{"formula": "Ga₄Al₂Bi", "sg": "C2/m, No. 12", "xc": "DFT (r2SCAN)", "elastic tensor component C44 [GPa]": 14.8, "elastic tensor component C55 [GPa]": 6.6, "elastic tensor component C66 [GPa]": 13.8, "elastic tensor component C15 [GPa]": -12.1, "elastic tensor component C25 [GPa]": -8.6, "elastic tensor component C35 [GPa]": -7.9}
{"formula": "Y₂NiZn", "sg": "P2₁/m, No. 11", "xc": "DFT (r2SCAN)", "elastic tensor component C44 [GPa]": 29.5, "elastic tensor component C55 [GPa]": 12.7, "elastic tensor component C66 [GPa]": 31.6, "elastic tensor component C15 [GPa]": -0.7, "elastic tensor component C25 [GPa]": 2.6, "elastic tensor component C35 [GPa]": 3.1}
{"formula": "V₃FeRu₄", "sg": "R3̄m, No. 166", "xc": "DFT (r2SCAN)", "elastic tensor component C11 [GPa]": 388, "elastic tensor component C12 [GPa]": 194, "elastic tensor component C13 [GPa]": 177, "elastic tensor component C33 [GPa]": 403, "elastic tensor component C44 [GPa]": 98.8, "elastic tensor component C14 [GPa]": -15.5}
{"formula": "Pd4Pt4Al", "sg": "I4/mmm", "xc": "DFT (r2SCAN)", "elastic tensor component C11 [GPa]": 316, "elastic tensor component C12 [GPa]": 147, "elastic tensor component C13 [GPa]": 204, "elastic tensor component C33 [GPa]": 278, "elastic tensor component C44 [GPa]": 95.4, "elastic tensor component C66 [GPa]": 44.6}
{"formula": "ordered YAgTe₁.₅S₀.₅", "sg": "Cm, No. 8", "xc": "r²SCAN+rVV10", "elastic tensor component C46 [GPa]": -3.8}
{"formula": "ZnGaAl₂", "sg": "P4/mmm, No. 123", "xc": "DFT (r2SCAN)", "elastic tensor component C11 [GPa]": 117, "elastic tensor component C12 [GPa]": 69.9, "elastic tensor component C13 [GPa]": 58.7, "elastic tensor component C33 [GPa]": 128, "elastic tensor component C44 [GPa]": 21.5, "elastic tensor component C66 [GPa]": 24.3}
{"formula": "MnFeGe", "sg": "Pnma, No. 62", "xc": "DFT (r2SCAN)", "elastic tensor component C44 [GPa]": 88.2, "elastic tensor component C55 [GPa]": 41.0, "elastic tensor component C66 [GPa]": 85.9}
{"formula": "Rb₈ZrMo₆O₂₄", "sg": "C2/m, No. 12", "xc": "DFT (r2SCAN)", "elastic tensor component C11 [GPa]": 46.8, "elastic tensor component C12 [GPa]": 14.7, "elastic tensor component C13 [GPa]": 23.3, "elastic tensor component C22 [GPa]": 49.0, "elastic tensor component C23 [GPa]": 17.5, "elastic tensor component C33 [GPa]": 48.1}